r2SCAN+rVV10 predicts that the reaction Si-C + NH3 → Si-NH2 + H-C of one molecule with one Si-C bond in amorphous SiBCN containing 8 atomic percent hydrogen (modeled as Si28B24N54C8H10) (attack on Si bonded to 3 N and 1 C, cleaving one 1.93 Å bond to C that carries 2 B and 2 Si, at 95°, 112° and 129° to that bond, site chosen for low TS energy) (remark: this method missed its lab check on reaction energies; the glass is a bond-switching model; this glass's gap and easiest reactions may be those of defects) has a reaction energy ΔE referenced to the isolated molecule and the bare glass, negative if favorable of -0.58 eV.

r2SCAN+rVV10 predicts that the reaction O-H* + TiCl4 → O-TiCl3* + HCl (first ligand exchange) on hydroxylated β-Ga2O3(010) with 5.8 terminal and 5.8 bridging OH/nm² (periodic surface cell, 1.37 nm²) (remark: not checked against measurements; other bonds change too) has an E_rxn (separated products vs. separated reactants) of -0.95 eV, a ΔE_rxn from the separated reactants to the adsorbed products, prior to desorption of -1.46 eV and a desorption energy E_des (gaseous product) of 0.51 eV.

r2SCAN+rVV10//rev-vdW-DF2 predicts that TiH(NH)(ads) → Ti(NH)(ads) + H(ads) on TiN(100) with mixed N/Ti termination (remark: this method puts whole depositions too far uphill) has a ΔE_rxn (species adsorbed separately) of 1.26 eV.

r2SCAN+rVV10//rev-vdW-DF2 gives PF2(ads) → PF(ads) + F(ads) on IrAl(110) with mixed Al/Ir termination (remark: not checked against measurements; an adsorbate has partly split) a ΔE_rxn (species adsorbed separately) of 0.53 eV.

rev-vdW-DF2 predicts that bond cleavage in Mo(NH)Br* yielding MoNBr* and H* on the Mo/N-terminated (001) facet of β-phase Mo2N (remark: this method puts whole depositions too far uphill) has a ΔE_rxn (species adsorbed separately) of -0.01 eV.

RPBE//rev-vdW-DF2 gives the reaction Ru(CH3CH)* → Ru* + CH3CH* on Ru(10-15) (remark: this method puts whole depositions too far uphill) a ΔE_rxn (species adsorbed separately) of 0.15 eV.

r2SCAN on r2SCAN+rVV10 geometries gives the reaction Si-N + HF → Si-F + H-N of one molecule with one Si-N bond in amorphous Si2N2O (at one 1.73 Å bond picked for a low transition state, with the attacked Si bonded to 3 O and 1 N, and the leaving N to 3 Si at angles of 116° and 123° to the bond) (remark: the same calculation in r2SCAN+rVV10 missed its lab check on reaction energies; a learned potential made the glass; the attacked bond doesn't fully break) a reaction energy ΔE referenced to the isolated molecule and the bare glass, negative if favorable of -0.32 eV.

ωB97M-V//r2SCAN+rVV10 predicts that the reaction MoO2Cl2 → MoO2Cl* + Cl* on non-crystalline TiO2 with 4.1 surface OH groups per square nanometer (simulation cell cross-section 1.46 nm²) (remark: not checked against measurements; one patch of a glass that a learned potential made) has an energy of the adsorbed products relative to the separated reactants of -1.03 eV.

RPBE//rev-vdW-DF2 gives the reaction SiH3SiH2SiH2* → SiH2SiH2* + SiH3* on Si-terminated IrSi(011) (axes b < a < c) (remark: not checked against measurements; an adsorbate has partly split; a pose with a barely broken bond is lower) a ΔE_rxn (species adsorbed separately) of -0.99 eV.

rev-vdW-DF2//r2SCAN+rVV10 gives the ligand transfer O* + SiF4 → O-SiF3* + F*, which hands F to a top In atom (originally bonded to 5 O) on bare bixbyite In2O3(111) (1.78 nm² cell) (remark: not checked against measurements; the ligand ends on another atom) an E(product) − E(separated reactants) of -1.29 eV.

RPBE//rev-vdW-DF2 predicts that the reaction Ir(CH3C(O)CC(CH3)O)(acac)2* → Ir(acac)2* + CH3C(O)CC(CH3)O* on Ir(211) (acac: acetylacetonate) (remark: this method puts whole depositions too far uphill) has a ΔE_rxn (species adsorbed separately) of -2.61 eV.

r2SCAN+rVV10//rev-vdW-DF2 predicts that TaBr4_ads → TaBr3_ads + Br_ads on silicon-terminated TaSi2(10-12) (remark: this method puts whole depositions too far uphill; the surface itself rearranges) has a ΔE_rxn (species adsorbed separately) of -0.79 eV.